La2PdZn3Ga4 (P-4m2, No. 115); r²SCAN; average Bader volume of La 22.7 Å³; average Bader volume of Pd 21.7 Å³; average Bader volume of Zn 17.3 Å³; average Bader volume of Ga 19.0 Å³
Hg(PF6)Br (P1); r²SCAN+rVV10 shifted to the HSE06 gap; n(589 nm) at 31° from the b axis 1.56; refractive index at 589 nm at 27° to the c axis 1.65; refractive index along the a axis at 589 nm 2.13
CuHgInTe3 (Cm); r²SCAN+rVV10; stiffness coefficient c46 -5.9 GPa
HgWCl6 (C2/m, No. 12); r²SCAN+U+rVV10; average Hg Bader charge 0.83 e; average W Bader charge 2.15 e; average Cl Bader charge -0.50 e
ZnGa2Te3Se (P1, No. 1); r²SCAN+rVV10; stiffness coefficient c45 -0.3 GPa; stiffness coefficient c46 -0.2 GPa; stiffness coefficient c56 0.6 GPa
BaAl2SiS6 (P1); r²SCAN+SOC; valence-band spin splitting Δv 7 meV; spin splitting ΔCB 0.00 meV
Tl5LaCl8 (I-4, No. 82); r²SCAN+SOC; valence-band spin splitting Δv 14 meV; spin splitting ΔCB 56 meV; linear spin-splitting coefficient of the conduction band 0.40 eV Å
Bi2NiMnO6 (C2/c); r²SCAN+U; density of states effective mass for electrons 0.66 m_e; effective density of states for electrons at T = 300 K 1.4e+19 per cm³; E(next same-spin CB) − E(lowest CB) 0.55 eV; energy offset to the CBM of the other spin channel 1.20 eV; effective mass of holes 2.2 m_e; valence band DOS mass 2.6 m_e